Calculated properties

r²SCAN gives Ag2P2O7 (#15) a Nv at 300 K of 1.7e+20 cm^-3, a splitting between the top valence band and the next same-spin band of 0.11 eV and an energy spacing ΔE between the α- and β-spin valence-band tops of 0.06 eV.
r2SCAN+U predicts that Na4CrO4 (#2) has a Nv at 300 K of 5.1e+20 cm^-3, a splitting between the top valence band and the next same-spin band of 0.01 eV and an energy spacing ΔE between the α- and β-spin valence-band tops of 2.14 eV.